Calculated properties

crystal & space group & method & hole effective mass (harmonic mean over directions) [m₀] & Voigt–Reuss–Hill shear modulus [GPa] & polycrystalline Young's modulus (Hill) [GPa] & Poisson's ratio from the Hill-averaged bulk and shear moduli \\
\hline
C4H12I6O4Ta2 & P-1, No. 2 & rVV10 & 1.976 & 4.01 & 10.85 & 0.351 \\